First-principles data

According to r2SCAN with HSE06 band edges, a C interstitial defect in hexagonal InN (in the growth that favours it most, with chemical potentials relative to the elements of 0 eV for C) (remark: an unsure finite-size correction; a lower state may be missing; not checked against measurements) has a formation energy in the +4 charge state with the Fermi level at the valence band maximum of -0.64 eV and a formation energy with the Fermi level at midgap of 0.72 eV.

At the r2SCAN+rVV10 level, coherently strained Ta on Pt(100) (3 monolayers) (remark: the program warned about an electronic state) shows a work function of 4.99 eV, a minimum first-layer–substrate Pt distance of 2.79 angstrom, a q_Bader per atom (first layer) of 0.63 e, an absolute Hirshfeld spin moment per atom of the top layer of 0.00 Bohr magnetons and a surface d-band center vs. E_F, top layer of 1.08 eV.

According to HSE06, an O vacancy with 2 N in place of 2 O beside it near the interface of amorphous HfO2 on amorphous InGaZn4O7 (0.6 Å into the amorphous InGaZn4O7 from interface 1) (remark: one site in one model; a metastable level; the glass itself may hold the carrier; a nearby site is lower; a lower state of another sort isn't counted; the defect moves or rebonds away from this site; includes a wider rearrangement of the stack; an unsure charge correction; this method missed its lab check) has a +3/+2 CTL referenced to the VBM of amorphous InGaZn4O7 of 0.67 eV.

According to LDA, polar orthorhombic ZrO2 (space group Pca2_1) with 6.25% of the cations replaced by Y and 6.25% by Ta (stress-free, one quasi-random Zr28Y2Ta2O64 cell, single domain, axis 1 the long one and 3 along the polarization as counted from fluorite) (remark: not checked against measurements) has a C44 of 85 GPa, a C55 of 91 GPa and a C66 of 128 GPa.

According to r2SCAN+rVV10//rev-vdW-DF2, CH3CH(CH2)NC* on Ni(111) (remark: the same calculation in rev-vdW-DF2 missed its lab check) has a formation energy referenced to gas-phase CH4, NH3 and H2 of 4.67 eV.

At the ωB97M-V//ωB97X-D3(BJ) level, the gas-phase ligand exchange MoOCl4 + AlH(CH3)2 → MoH(O)Cl3 + Al(CH3)2Cl (remark: not checked against measurements) shows a heat of reaction ΔH at 298 K of -132.4 kJ mol⁻¹, a ΔG_r at 1 bar and 100 °C of -139.0 kJ mol⁻¹, a ΔG_r at 1 bar and 200 °C of -140.8 kJ mol⁻¹, a ΔG_r at 1 bar and 300 °C of -142.5 kJ mol⁻¹ and a ΔG_r at 1 bar and 400 °C of -144.2 kJ mol⁻¹.

According to HSE06 on r2SCAN+rVV10 geometries, a vertical heterostructure of one WSe2 monolayer on one polar α-In2Se3-type In2S3 monolayer (2×2 on √3×√3 cells, rotated by 30°, the polar layer strained to fit, the polar layer's dipole towards WSe2, which lies on its fourfold side) (remark: not checked against measurements) has a VB offset (positive when the WSe2 edge lies above the polar layer's) of 0.457 eV, a WSe2 VBM with respect to the vacuum level below the polar layer of -7.215 eV, a CBO (WSe2 CBM minus polar-layer CBM) of 0.283 eV and a vacuum-aligned CBM of WSe2 (vacuum reference below the polar layer) of -5.180 eV.

According to PBEsol ΔSCF on r2SCAN+rVV10 geometries, a C atom (bonded to 3 H and Al, and to Ru of the surface; C-Al 2.01 Å, C-surface Ru 2.54 Å; one of 2 alike) of intact adsorbed AlMe3 on clean Ru(0001) (coverage 0.99 per nm²) (remark: not checked against measurements; at best metastable, as a reacted form is lower) has a C 1s binding energy shift relative to C bonded to 3 H and Al in gas-phase trimethylaluminum, with the work function of the adsorbate-free surface added of -0.87 eV.

According to HSE06 on r2SCAN geometries, 3C-SiC (F-43m) with Te on 6.25% of the Si sites (3.0×10²¹ cm⁻³) (periodic array of neutral dopants, at the undoped r2SCAN lattice, no spin-orbit coupling) (remark: this method missed its lab check) has an electron optical effective mass of 0.457 mₑ and a plasma energy E_p without background dielectric screening of 4.27 eV.

According to HSE06 on r2SCAN geometries, an O atom (bonded to 4 In at 2.19 to 2.36 Å) in amorphous ternary oxide containing indium and gallium in a mole ratio of 3 to 1 (defect-free, quenched sample 1) (remark: such values missed their lab check; a learned potential made the glass) has a ¹⁷O quadrupole coupling constant (C_Q) of -1.90 MHz.

At the r2SCAN-D4//PBE0-D3(BJ) level, gaseous As(NMe2) (remark: a ground state's spin is unsure) shows an energy of the triplet relative to the singlet of -4.6 kJ mol⁻¹.

At the PBE0-D3(BJ)/SMD//B3LYP-D4 with no outer waters level, the aqueous equilibrium [Zr(H2O)8]⁴⁺ + F⁻ ⇌ [ZrF(H2O)7]³⁺ + H2O (remark: the same calculation in ωB97M-V/SMD missed its lab check; the method's mean absolute error on like measurements is 8.8 log units) shows a decadic logarithm of the complexation constant at 25 °C of 27.6.

At the HSE06 level, SrGaGe [P63/mmc] (r2SCAN structure) shows an average Fermi velocity of 5.59 ×10⁵ m/s.

According to PBE0-D3(BJ)//ωB97X-D3(BJ), F atom loss from gaseous GaF2I to form GaFI (remark: not checked against measurements) has a bond cleavage energy at 0 K of 4.90 eV.

At the HSE06-D3(BJ)//r2SCAN+rVV10 level, the reaction O-[C3H9Si]* + HfCpCl3 → O-Hf(C5H5)Cl2* + [C3H9Si]Cl (HfCpCl3 = trichloro(cyclopentadienyl)hafnium) at a full inhibitor layer of (dimethylamino)trimethylsilane (bound by SiMe3(NMe2) + H* → SiC3H9* + C2H7N; 2.5 per nm²), less one molecule per cell, on a-HfO2 (6.7 OH/nm²) (1.19 nm² cell) (remark: not checked against measurements; one patch of a glass that a learned potential made) shows a TS energy relative to separated reactants of 0.84 eV, a transition-state energy relative to the adsorbed state of 2.35 eV, an E(adsorbed products) − E(separated reactants) of -0.60 eV and a reaction energy between isolated reactants and isolated products of -0.26 eV.

According to r2SCAN ΔSCF on r2SCAN+rVV10 geometries, a Si atom (bonded to H and 3 Cl, and to Ir of the surface) of intact adsorbed SiHCl3 on bare Ir(111) (coverage 0.98 per nm²) (remark: its lab check passed, but had no case like this; partly dissociated, with a bond stretched by over 18%; at best metastable, as a reacted form is lower) has a Si 2p3/2 core-electron binding energy (CEBE) from E_F on a scale anchored to one measured line of 100.93 eV.

According to PBE0-D3(BJ)/SMD//B3LYP-D4, the aqueous oxidation of the Si-Si bond of Si(SiH3)(SnH3)(OH)-SiH3 (a cluster model of SiGeSn) by peracetic acid (3 further explicit waters, etchant at 1 mol/L, multistep oxidation) (remark: this method missed its lab check) has a ΔG of the reactant complex vs. separated reactants (25 °C) of 15.5 kJ mol⁻¹, a free energy of activation from the separated reactants to the first transition state at 25 °C (Si–O bond formation with 2 hydrogen transfers) of 66.9 kJ mol⁻¹, a relative Gibbs energy of the intermediate adduct (25 °C, separated reactants taken as zero) of 63.8 kJ mol⁻¹, a G(TS2) − G(separated reactants) at 25 °C (TS2: Si–O formation, Si–Si and O–O cleavage, 2 H transfers) of 69.1 kJ mol⁻¹ and a G_rel of the product complex (25 °C, reference: infinitely separated reactants) of -480.6 kJ mol⁻¹.

According to r2SCAN+rVV10, single-layer α-In2Se3 (in a form that is polar, but stacked as AbBaC, on its own relaxed lattice) (remark: not checked against measurements) has a relative energy with respect to the polar structure of 7.01 meV per 5-atom cell.

According to RPBE, P substituting for Ti at the (011) twin boundary in C54 TiSi2 (one solute atom per 1.13 nm², with a the shortest axis and c the longest) (remark: not checked against measurements; the fracture surfaces are metastable) has a ΔW_sep per solute atom (Rice-Wang), solute at the most stable site of either fracture surface, negative for embrittlement of -2.59 eV.

According to ωB97M-V//ωB97X-D3(BJ), H atom loss from gaseous SnH2(OH2) to form SnH(OH2) (remark: not checked against measurements) has a bond cleavage energy at 0 K of 2.75 eV.

According to r2SCAN-D4//ωB97X-D3(BJ), the gas-phase ion-pair formation e⁻ + MoO2(NMe2) → MoO2⁻ + NMe2⁺ + e⁻ (remark: not checked against measurements; a ground state's spin is unsure; the ion is taken intact, though it has a lower isomer) has a thermodynamic energy threshold E_thr at 0 K of 10.42 eV.

According to PBE0-D3(BJ)//ωB97X-D3(BJ), the gas-phase dissociative electron attachment e⁻ + Zr(NEtMe) → Zr⁻ + NEtMe (remark: not checked against measurements; a ground state's spin is unsure; an atom's spin-orbit lowering may be too small) has a thermodynamic energy threshold E_thr at 0 K of 2.87 eV.

At the DD-r2SCAN level, interstitial O adjacent to a H interstitial defect in bixbyite In2O3 [Ia-3, No. 206] (in its lowest form at each charge) (remark: not checked against measurements) shows a ΔV_rel (q = -1, E_F = E_V) of 11.5 Å^3, a ΔV_rel (q = -1, E_F = E_C) of 5.8 Å^3, a slope of defect formation energy vs. (001) biaxial tensile strain, charge state -1, Fermi level at VBM of -132 meV/%, a lowest slope of formation energy vs. tensile strain among defect orientations, uniaxial stress along [110], charge -1, Fermi level at the valence band maximum of -80 meV/% and a maximum strain derivative of the defect formation energy over orientations, uniaxial tension along [110], charge state -1, Fermi level at the VBM of -11 meV/%.

According to HSE06 + Boltzmann transport with a constant mean free path, Heusler Ni2TiGa (r2SCAN structure) (remark: the same calculation in r2SCAN missed its lab check; the lattice has imaginary phonons at 295 K in one or more functionals; the mean Hall coefficient's sign depends on the scattering that is assumed) has an ordinary Hall coefficient for ω_cτ ≪ 1 at 295 K (R_H < 0 for electrons) of -0.118 ×10⁻¹⁰ m³/C.

According to r2SCAN+rVV10, polar orthorhombic (Pca21) Hf0.5Zr0.5O2 with Y on 6.25% of the cation sites and compensating vacancies on 1.56% of the O sites (clamped to the polar phase's (001) plane at +3% biaxial strain, in its own lowest orientation, one quasi-random Hf15Zr15Y2O63 cell) has a volume per cation site of 35.03 Å^3 and a σ_∥ (mean in-plane stress, tensile positive) of 8.5 GPa.

According to r2SCAN, Hf0.5Zr0.5O2 in the monoclinic P21/c structure, Si content 6.25% of cation sites, uncompensated oxygen-vacancy content 1.56% of oxygen sites (stress-free, one quasi-random Hf15Zr15Si2O63 cell) (remark: not checked against measurements) has a computed energy gap (counting any defect levels) of 2.87 eV.

At the transition-state theory with Eckart tunneling on PBE0-D3(BJ)//ωB97X-D3(BJ) level, the gas-phase reaction HfCpCl3 + cyclo[OSiH2OSiH2] → Hf(OSiH2OSiH2Cl)CpCl2 (second reactant: a molecular model of a siloxane ring of two Si; surface modeled: silica) (remark: not checked against measurements; overstated, as the saddle lies below the reactants) shows a base-10 logarithm of the limiting high-pressure rate constant k_∞ in cm³ molecule⁻¹ s⁻¹ at 100 °C of -10.8, a base-10 logarithm of the limiting high-pressure rate constant k_∞ in cm³ molecule⁻¹ s⁻¹ at 200 °C of -11.8, a base-10 logarithm of the limiting high-pressure rate constant k_∞ in cm³ molecule⁻¹ s⁻¹ at 300 °C of -12.4 and a base-10 logarithm of the limiting high-pressure rate constant k_∞ in cm³ molecule⁻¹ s⁻¹ at 400 °C of -12.9.

According to scalar-relativistic r2SCAN, the B + C system (two neutral atoms in free space) (lowest electronic state found, spin-unrestricted) has a N_α − N_β at R = 0.6 Å of 1, a N_α − N_β at R = 0.7 Å of 1, a N_α − N_β at R = 0.8 Å of 1, a N_α − N_β at R = 0.9 Å of 1, a N_α − N_β at R = 1 Å of 3 and a N_α − N_β at R = 1.1 Å of 3.

According to r2SCAN+rVV10, one Ga atom on free-standing graphene with a divacancy whose 4 rim atoms are alternately substituted by N and O (where it lands) has a Q_B(Ga) of 0.74 e, a Hirshfeld spin moment of Ga of 0.00 Bohr magnetons, a spin moment of the whole cell (N↑ − N↓) of 0 Bohr magnetons, a shortest Ga-N distance of 2.29 angstrom and a shortest Ga-O distance of 2.40 angstrom.

At the transition-state theory on optB88-vdW//r2SCAN+rVV10 (no better than guessing on published processes) level, the initial uptake of RuO4 after the inhibitor pivalic acid (100 Pa; a layer with a one-molecule gap in each cell wherever it stays) on bare TiN(100) versus amorphous SiO2 with 4.1 OH per nm² (precursor at 10 Pa) (remark: r2SCAN+rVV10 missed its lab check on sticking probabilities; first steps on ideal surfaces, not a film's selectivity; one patch of a glass that a learned potential made; the slab has a lower form; this approach missed its lab check on selectivity; uptake on TiN(100) is rough) shows a log10(rate on TiN(100) / rate on SiO2) at 250 °C of 10.5.

At the r2SCAN level, an O atom (of a hydroxyl; neighbours Ga at 1.84 Å (which has 4 O), Zn at 2.00 Å (5 O); H at 1.001 Å; 1.0 Å from the defect) at interstitial H (charge -1; as a hydroxyl; nearest metals Ga at 2.2 Å, In at 2.5 Å, Zn at 2.6 Å, Ga at 2.7 Å and Ga at 2.8 Å) in a-InGaZnO4 obtained at a quenching rate of 3 K ps⁻¹ (remark: not checked against measurements; a learned potential made the glass; it may ionize in a larger cell; metals trap two of the electrons, and in HSE06 such forms are almost never as stable as charge +1; includes a lasting rearrangement of the glass; without the cell's charged background, about 0.2 eV higher per unit of positive charge; with the core hole its sign may differ) shows an initial-state O 1s core-level shift (CLS) from the mean O binding energy in the defect-free film of 0.41 eV and an initial-state chemical shift of the O 1s XPS binding energy from the same atom's defect-free value of 0.85 eV.

According to r2SCAN-D4/SMD//B3LYP-D4 with 12 explicit outer waters, the aqueous equilibrium [Ti(OH)4(H2O)2] + NO3⁻ + H⁺ ⇌ [TiO(NO3)(OH)(H2O)3] + H2O (ligand, in any protonation state: nitrate) (remark: not checked against measurements, and ωB97M-V/SMD's mean absolute error on binding constants is 1.8 log units) has a log10(K_eq) at T = 25 °C of 2.2.